We ran r2SCAN+rVV10 on a full inhibitor layer of bis(dimethylamino)dimethylsilane (bound by SiMe2(NMe2)2 → SiC6H17N2* + ½ H2) on clean (110) surface of molybdenum (1.54 nm² cell, 2.0 molecules per nm²) (remark: the full layer is bonded otherwise than a lone molecule) and found that its ⟨d(C–Mo)⟩ for bonds to the surface is 2.39 angstrom, its ⟨d(N–Mo)⟩ for bonds to the surface is 2.50 angstrom, its mean net Bader charge of the largest adsorbed fragment per molecule is -0.74 e and its change in the surface-normal dipole moment per cell compared with the uninhibited surface, positive if its positive end is on the vacuum side is 1.99 e Å.